First-principles data

## Si(001)-(2×1) slab with the remaining surface sites passivated by hydrogen, band of the bend of SiH bonded to Cl and two Si (the higher in wavenumber of 2 such; one mode per cell) at the reacting site before the step Cl* + H* → HCl(g) (with one atom from each of two neighbouring top atoms that aren't dimerised (SiH-Cl and SiH-H); each site atom also has an outer H), cell covering 2.4 square nanometres
rev-vdW-DF2 results
remark: not checked against measurements
IR intensity per cell with the field normal to the surface: 15 km/mol

## O vacancy near the interface of a Hf$_{0.5}$Zr$_{0.5}$O$_2$ and SiO$_2$ bilayer on Si(001), Hf$_{0.5}$Zr$_{0.5}$O$_2$ outermost, 4.7 Å into the amorphous Hf0.5Zr0.5O2 from interface 3, the second interface of SiO2 with Hf0.5Zr0.5O2, at a site bonded to 2 Hf + 1 Zr
TASK results
remark: one site in one model; includes a wider rearrangement of the stack; not converged with the cell's size; a lower structure may be missing; the same calculation in HSE06 missed its lab check
U_eff (q = +1): -0.65 eV

## CH$_2$FBr → CH$_2$F + Br (gas phase)
PBE0-D3(BJ)//ωB97X-D3(BJ) results
remark: not checked against measurements
0 K bond dissociation energy: 2.91 eV

## neutral Mo atom interacting with a neutral W atom in vacuum, lowest state found, referenced to the free atoms
scalar-relativistic LDA results
remark: not checked against measurements; lacks spin-orbit coupling, which matters here
pair interaction energy at an interatomic distance of 1.1 Å: 123.0 eV
pair interaction energy at an interatomic distance of 1.2 Å: 70.49 eV
pair interaction energy at an interatomic distance of 1.3 Å: 38.36 eV
pair interaction energy at an interatomic distance of 1.4 Å: 18.64 eV
pair interaction energy at an interatomic distance of 1.5 Å: 6.734 eV
pair interaction energy at an interatomic distance of 1.6 Å: -0.223 eV